a-InGaZnO (In:Ga:Zn = 4:2:3), O atom (bonded to 2 In and 1 Ga at 1.82 to 2.13 Å), pristine, quenched model 1 | LAK on r²SCAN geometries (remark: such values missed their lab check; a learned potential made the glass) | C_Q(¹⁷O): 4.57 MHz
a-InGaZnO₄ (low density, 5.53 g/cc), O atom (neighbours Ga at 1.86 Å (which has 4 O), Zn at 1.94 Å (4 O), Zn at 2.06 Å (4 O), Zn at 2.09 Å (5 O); 2.32 Å from the defect) at an O vacancy (charge +2; the missing O was bonded to 1 In and 3 Zn; nearest metals Zn at 2.1 Å, In at 2.2 Å, Zn at 2.7 Å, Zn at 2.8 Å and Ga at 3.3 Å) | r²SCAN (remark: such values missed their lab check; a learned potential made the glass) | C_Q(¹⁷O): -3.01 MHz | asymmetry parameter of the nuclear quadrupole interaction: 0.68
a-InGaZnO (In:Ga:Zn = 1:1:2), O atom (bonded to 3 In and 1 Zn; 2.93 Å from the defect) at interstitial H (charge -1; as H on metal; nearest metals Zn at 1.7 Å, Zn at 1.9 Å, In at 2.2 Å, Zn at 2.7 Å and Ga at 3.5 Å) | HSE06 on r²SCAN geometries (remark: such values missed their lab check; a learned potential made the glass; usually not the lowest form at this charge) | C_Q(¹⁷O): 3.83 MHz
amorphous In-Ga-Zn oxide (In:Ga:Zn = 2:1:1), O atom (bonded to 1 In, 1 Ga and 1 Zn at 1.84 to 2.07 Å), defect-free, quenched sample 1 | r²SCAN with semicore states (remark: such values missed their lab check; a learned potential made the glass) | C_Q(¹⁷O): 4.92 MHz
a-InGaZnO (In:Ga:Zn = 1:2:1), O atom (bonded to 1 In, 1 Ga and 1 Zn; 2.52 Å from the defect) at an O vacancy holding one H (charge +1; as H on metal; the missing O was bonded to 1 In and 2 Ga; nearest metals Ga at 1.9 Å, In at 2.0 Å, Ga at 2.9 Å, In at 3.1 Å and Zn at 3.3 Å) | LAK on r²SCAN geometries (remark: such values missed their lab check; a learned potential made the glass; includes a lasting rearrangement of the glass) | C_Q(¹⁷O): 5.35 MHz
Ga₂O₃ in the amorphous state, O atom (bonded to 3 Ga at 1.83 to 1.99 Å) (the 2nd highest in coupling of 3 such), pristine, quenched model 2 | HSE06 on r²SCAN geometries (remark: such values missed their lab check; a learned potential made the glass) | C_Q(¹⁷O): 5.76 MHz
a-InGaZnO (In:Ga:Zn = 1:3:2), O atom (bonded to 1 In, 1 Ga and 2 Zn; 3.90 Å from the defect) at an O vacancy (charge +2; the missing O was bonded to 2 In and 1 Zn; nearest metals In at 2.2 Å, In at 2.5 Å, Zn at 2.7 Å, Ga at 3.4 Å and Ga at 3.5 Å) | r²SCAN (remark: such values missed their lab check; a learned potential made the glass; includes a lasting rearrangement of the glass) | C_Q(¹⁷O): -2.40 MHz | asymmetry parameter of the nuclear quadrupole interaction: 0.75
In-Zn-O in the amorphous phase (In:Zn at. ratio 1:1), O atom (bonded to 1 In and 2 Zn; to 1 In and 3 Zn without the defect; 2.97 Å from the defect) at an O vacancy (charge 0; the missing O was bonded to 3 In and 1 Zn; nearest metals In at 2.0 Å, In at 2.4 Å, Zn at 2.6 Å, In at 2.8 Å and Zn at 3.4 Å) | LAK on r²SCAN geometries (remark: such values missed their lab check; a learned potential made the glass) | C_Q(¹⁷O): 3.92 MHz
a-InGaZnO (In:Ga:Zn = 1:1:4), O atom (bonded to 2 Ga and 1 Zn; 3.03 Å from the defect) at an O vacancy (charge +2; the missing O was bonded to 2 Ga and 1 Zn; nearest metals Zn at 2.6 Å, Ga at 3.0 Å, Zn at 3.1 Å, Ga at 3.1 Å and In at 3.1 Å) | LAK on r²SCAN geometries (remark: such values missed their lab check; a learned potential made the glass; includes a lasting rearrangement of the glass) | C_Q(¹⁷O): 4.97 MHz
amorphous Ga-Zn oxide (Ga:Zn = 1:1), O atom (bonded to 3 Zn; 3.87 Å from the defect) at an O vacancy holding two H (charge 0; as two H on metals; the missing O was bonded to 2 Ga and 1 Zn; nearest metals Ga at 1.8 Å, Zn at 1.9 Å, Ga at 2.2 Å, Zn at 3.2 Å and Ga at 3.2 Å) | r²SCAN (remark: such values missed their lab check; a learned potential made the glass) | C_Q(¹⁷O): 4.61 MHz | asymmetry parameter of the nuclear quadrupole interaction: 0.16
a-InGaZnO (In:Ga:Zn = 1:3:6), O atom (bonded to 1 In and 2 Zn; 3.14 Å from the defect) at an O vacancy (charge +2; the missing O was bonded to 1 In, 2 Ga and 1 Zn; nearest metals Zn at 2.3 Å, In at 2.6 Å, Ga at 2.8 Å, Ga at 2.9 Å and Ga at 3.1 Å) | r²SCAN (remark: such values missed their lab check; a learned potential made the glass) | C_Q(¹⁷O): 4.30 MHz | asymmetry parameter of the nuclear quadrupole interaction: 0.85
In-Zn-O in the amorphous phase (In:Zn at. ratio 5:1), O atom (bonded to 3 In and 1 Zn; 2.93 Å from the defect) at an O vacancy (charge 0; the missing O was bonded to 4 In; nearest metals In at 2.1 Å, In at 2.2 Å, In at 2.6 Å, In at 2.7 Å and Zn at 3.3 Å) | HSE06 on r²SCAN geometries (remark: such values missed their lab check; a learned potential made the glass; the structure isn't a minimum in HSE06) | C_Q(¹⁷O): 3.08 MHz
a-InGaZnO (In:Ga:Zn = 5:1:6), O atom (bonded to 4 In at 2.07 to 2.42 Å), pristine, quenched model 3 | r²SCAN with semicore states (remark: such values missed their lab check; a learned potential made the glass) | C_Q(¹⁷O): 2.23 MHz
In-Ga-O in the amorphous phase (In:Ga at. ratio 2:1), O atom (bonded to 2 In and 1 Ga at 1.84 to 2.21 Å), pristine, quenched model 2 | HSE06 on r²SCAN geometries (remark: such values missed their lab check; a learned potential made the glass) | C_Q(¹⁷O): 6.29 MHz
Ga-Zn-O in the amorphous phase (Ga:Zn at. ratio 1:2), O atom (bonded to 2 Ga and 2 Zn at 1.85 to 2.08 Å), pristine, quenched model 1 | r²SCAN with semicore states (remark: such values missed their lab check; a learned potential made the glass) | C_Q(¹⁷O): -3.95 MHz
amorphous In-Ga-Zn oxide (In:Ga:Zn = 5:1:3), O atom (bonded to 3 In and 1 Ga; 3.05 Å from the defect) at interstitial H (charge +1; as a hydroxyl; nearest metals Zn at 2.4 Å, In at 2.7 Å, Ga at 2.8 Å, In at 2.8 Å and Zn at 3.0 Å) | LAK on r²SCAN geometries (remark: such values missed their lab check; a learned potential made the glass) | C_Q(¹⁷O): 2.12 MHz
a-InGaZnO (In:Ga:Zn = 2:2:1), O atom (bonded to 1 In, 1 Ga and 1 Zn; 1.67 Å from the defect) at interstitial H (charge +1; as a hydroxyl; nearest metals Ga at 2.3 Å, Ga at 2.4 Å, Ga at 2.6 Å, Zn at 2.7 Å and In at 2.7 Å) | r²SCAN (remark: such values missed their lab check; a learned potential made the glass) | C_Q(¹⁷O): 4.32 MHz | asymmetry parameter of the nuclear quadrupole interaction: 0.85
a-InGaZnO (In:Ga:Zn = 2:3:1), O atom (bonded to 1 In and 2 Ga; 3.00 Å from the defect) at interstitial H (charge -1; as H on metal; nearest metals Zn at 1.6 Å, Ga at 2.6 Å, Ga at 2.7 Å, Ga at 3.1 Å and Ga at 3.1 Å) | HSE06 on r²SCAN geometries (remark: such values missed their lab check; a learned potential made the glass; usually not the lowest form at this charge) | C_Q(¹⁷O): 4.68 MHz
amorphous In2O3, O atom (bonded to 4 In at 2.08 to 2.21 Å), defect-free, quenched sample 2 | r²SCAN (remark: such values missed their lab check; a learned potential made the glass) | C_Q(¹⁷O): 2.94 MHz | asymmetry parameter of the nuclear quadrupole interaction: 0.36
amorphous In-Ga-Zn oxide (In:Ga:Zn = 3:1:2), O atom (bonded to 4 In; 2.70 Å from the defect) at interstitial H (charge -1; as a hydroxyl; nearest metals In at 2.3 Å, In at 2.4 Å, In at 2.4 Å, In at 2.8 Å and In at 2.9 Å) | r²SCAN (remark: such values missed their lab check; a learned potential made the glass; it may ionize in a larger cell; metals trap two of the electrons, and in HSE06 such forms are almost never as stable as charge +1) | C_Q(¹⁷O): -1.20 MHz | asymmetry parameter of the nuclear quadrupole interaction: 0.43
a-InGaZnO (In:Ga:Zn = 3:1:1), O atom (bonded to 3 In and 1 Ga; 2.77 Å from the defect) at an O vacancy holding one H (charge -1; as H on metal; the missing O was bonded to 2 In and 1 Zn; nearest metals In at 1.6 Å, In at 2.1 Å, In at 2.2 Å, Zn at 2.6 Å and Zn at 3.1 Å) | r²SCAN (remark: such values missed their lab check; a learned potential made the glass; it may ionize in a larger cell; metals trap two of the electrons, and in HSE06 such forms are almost never as stable as charge +1) | C_Q(¹⁷O): -1.97 MHz | asymmetry parameter of the nuclear quadrupole interaction: 0.40
In-Zn-O in the amorphous phase (In:Zn at. ratio 2:1), O atom (bonded to 1 In and 3 Zn; 3.55 Å from the defect) at interstitial H (charge +1; as a hydroxyl; nearest metals Zn at 2.4 Å, In at 2.7 Å, In at 2.7 Å, Zn at 2.8 Å and In at 2.9 Å) | r²SCAN (remark: such values missed their lab check; a learned potential made the glass; includes a lasting rearrangement of the glass) | C_Q(¹⁷O): 1.99 MHz | asymmetry parameter of the nuclear quadrupole interaction: 0.33
In-Zn-O in the amorphous phase (In:Zn at. ratio 1:3), O atom (bonded to 2 In and 2 Zn; 2.68 Å from the defect) at interstitial H (charge -1; as H on metal; nearest metals Zn at 1.6 Å, Zn at 1.8 Å, In at 2.2 Å, Zn at 2.6 Å and Zn at 3.4 Å) | LAK on r²SCAN geometries (remark: such values missed their lab check; a learned potential made the glass; usually not the lowest form at this charge; includes a lasting rearrangement of the glass) | C_Q(¹⁷O): 2.63 MHz